{"compound": "one Co atom adsorbed on two Rh monolayers grown pseudomorphically on Cu(111)", "method": "transition-state theory on r²SCAN+rVV10", "remark": "not checked against measurements; probably depends on the cell's size; the slab's magnetism may be an artefact; the added element's arrangement is assumed; the prefactor is assumed, and may be tenfold off", "rate per path of exchange with a surface atom (25 °C) [s⁻¹]": 5.0, "rate per path of exchange with a surface atom (100 °C) [s⁻¹]": 1100, "rate per path of exchange with a surface atom (250 °C) [s⁻¹]": 560000, "rate per path of exchange with a surface atom (400 °C) [s⁻¹]": 1.7e+07}